Calculated properties

DFT-PBEsol predicts that a neutral Ta-on-Ti antisite in TiTaNbN3 (Pmm2) (24-atom cell) has an avg. 1NN radial relaxation around the defect (+ outward, − inward) of 0.006 Å and a maximum host-atom displacement Δr_max of 0.027 Å.
PBE+D3(BJ) predicts that a neutral Se-site vacancy (V_Se) (site 3 of 7) in ordered WSe₁.₇₅Te₀.₂₅ (Cm) (24-atom cell) has an avg. 1NN radial relaxation around the defect (+ outward, − inward) of -0.078 Å and a maximum host-atom displacement Δr_max of 0.118 Å.
DFT-PBEsol predicts that a neutral N vacancy in TaN (P-6m2) (under -2.4% of biaxial strain in the (0001) plane, 36-atom cell) has an avg. 1NN radial relaxation around the defect (+ outward, − inward) of 0.005 Å and a maximum host-atom displacement Δr_max of 0.018 Å.
DFT (r2SCAN) gives a neutral Mo vacancy in WMo2Si6 (C222) (36-atom cell) an avg. 1NN radial relaxation around the defect (+ outward, − inward) of -0.069 Å and a maximum host-atom displacement Δr_max of 0.110 Å.
DFT-PBEsol predicts that a neutral Ni antisite on the Co site (Ni_Co) in Co1 Cu4 Ni1 (R3̄m) (24-atom cell) has an avg. 1NN radial relaxation around the defect (+ outward, − inward) of -0.003 Å and a maximum host-atom displacement Δr_max of 0.005 Å.
DFT-PBEsol gives a neutral Ga antisite on the P site (Ga_P) (site 5 of 5) in Al2 As1 Ga4 P5 (Pmm2) (48-atom cell) an avg. 1NN radial relaxation around the defect (+ outward, − inward) of 0.093 Å and a maximum host-atom displacement Δr_max of 0.165 Å.
DFT-PBEsol gives a neutral Ti vacancy in TiZnTe4 (P2/m) (24-atom cell) an avg. 1NN radial relaxation around the defect (+ outward, − inward) of 0.241 Å and a maximum host-atom displacement Δr_max of 0.620 Å.
DFT-PBE gives a neutral Al antisite on the Ga site (Al_Ga) (site 2 of 3) in Al1 As5 Ga3 In1 (Cm) (30-atom cell) an avg. 1NN radial relaxation around the defect (+ outward, − inward) of -0.008 Å and a maximum host-atom displacement Δr_max of 0.009 Å.
DFT-PBEsol gives a neutral Ti-site vacancy (V_Ti) (site 2 of 2) in Hf1 O8 Ti2 Zr1 (I4̄m2) (36-atom cell) an avg. 1NN radial relaxation around the defect (+ outward, − inward) of 0.202 Å and a maximum host-atom displacement Δr_max of 0.304 Å.
DFT-PBEsol gives a neutral Ga antisite on the N site (Ga_N) in Al1 Ga1 N1 P1 (P3m1) (36-atom cell) an avg. 1NN radial relaxation around the defect (+ outward, − inward) of 0.276 Å and a maximum host-atom displacement Δr_max of 0.323 Å.
DFT-PBEsol predicts that a neutral Te-site vacancy (V_Te) (site 3 of 6) in ordered Cd₀.₅Zn₀.₅Te (P3m1) (36-atom cell) has an avg. 1NN radial relaxation around the defect (+ outward, − inward) of -0.434 Å and a maximum host-atom displacement Δr_max of 0.720 Å.
DFT (LDA) gives a neutral N-site vacancy (V_N) (next to 2 Ge and 1 Si) in Ge1 N2 O1 Si1 (Cm) (30-atom cell) an avg. 1NN radial relaxation around the defect (+ outward, − inward) of -0.112 Å and a maximum host-atom displacement Δr_max of 0.260 Å.
DFT (LDA) gives a neutral In-site vacancy (V_In) in In2 S4 Zn1 (Fd3̄m) (28-atom cell) an avg. 1NN radial relaxation around the defect (+ outward, − inward) of -0.112 Å and a maximum host-atom displacement Δr_max of 0.256 Å.
DFT (r2SCAN) gives a neutral Sn antisite on the Ge site (Sn_Ge) (next to 1 Ge and 3 Sn) in ordered Sn₀.₅Ge₀.₂₅Si₀.₂₅ (P3m1) (32-atom cell) an avg. 1NN radial relaxation around the defect (+ outward, − inward) of 0.112 Å and a maximum host-atom displacement Δr_max of 0.121 Å.
DFT-PBE gives a neutral P vacancy (site 6 of 6) in InGaP2 (P3m1) (36-atom cell) an avg. 1NN radial relaxation around the defect (+ outward, − inward) of -0.285 Å and a maximum host-atom displacement Δr_max of 0.376 Å.
PBE+D3(BJ) gives a neutral W-site vacancy (V_W) in Nb1 S2 Se2 W1 (P3m1) (24-atom cell) an avg. 1NN radial relaxation around the defect (+ outward, − inward) of 0.014 Å and a maximum host-atom displacement Δr_max of 0.140 Å.
DFT-PBE predicts that a neutral Ti vacancy in rhombohedral BaTiO3 (R3m) (under +1.2% of biaxial strain in the (0001) plane, 35-atom cell) has an avg. 1NN radial relaxation around the defect (+ outward, − inward) of 0.346 Å and a maximum host-atom displacement Δr_max of 0.360 Å.
DFT-PBE gives a neutral As-site vacancy (V_As) in As2 Mg2 Sr1 (P3̄m1) (under -3% of biaxial strain in the (0001) plane (on the ordered crystal's own axes), 30-atom cell) an avg. 1NN radial relaxation around the defect (+ outward, − inward) of -0.124 Å and a maximum host-atom displacement Δr_max of 0.203 Å.
DFT-PBE predicts that a neutral N-site vacancy (V_N) (site 8 of 8) in Ge3 N8 Si2 Sn1 (Pm) (28-atom cell) has an avg. 1NN radial relaxation around the defect (+ outward, − inward) of -0.042 Å and a maximum host-atom displacement Δr_max of 0.180 Å.
DFT-PBEsol gives a neutral Sc-site vacancy (V_Sc) (site 2 of 2) in N5 Sc4 Y1 (C2/m) (30-atom cell) an avg. 1NN radial relaxation around the defect (+ outward, − inward) of 0.166 Å and a maximum host-atom displacement Δr_max of 0.226 Å.
DFT-PBEsol gives a neutral Si antisite on the W site (Si_W) (next to 4 Ge and 6 Si) in Ge3 Mo2 Si5 W2 (Pm) (24-atom cell) an avg. 1NN radial relaxation around the defect (+ outward, − inward) of 0.030 Å and a maximum host-atom displacement Δr_max of 0.219 Å.
PBE+D3(BJ) predicts that a neutral Pt-site vacancy (V_Pt) in Pt1 Te2 (P3̄m1) (27-atom cell) has an avg. 1NN radial relaxation around the defect (+ outward, − inward) of 0.083 Å and a maximum host-atom displacement Δr_max of 0.085 Å.
DFT-PBEsol gives a neutral Nb vacancy in AlB2-type NbB2 (P6/mmm) (24-atom cell) an avg. 1NN radial relaxation around the defect (+ outward, − inward) of -0.043 Å and a maximum host-atom displacement Δr_max of 0.044 Å.
DFT-PBEsol gives a neutral Sb-site vacancy (V_Sb) (site 1 of 2) in Cd1 S6 Sb2 Ti1 (R3) (30-atom cell) an avg. 1NN radial relaxation around the defect (+ outward, − inward) of -0.043 Å and a maximum host-atom displacement Δr_max of 0.725 Å.